First-principles data

formula  symmetry  case  functional  mean distance from Ir to its 12 nearest neighbours [Å]
Co-Ir-Ni-Cu compound Co₂Ir₂NiCu₃  P1  2/2 superlattice  DFT (PBE)  2.625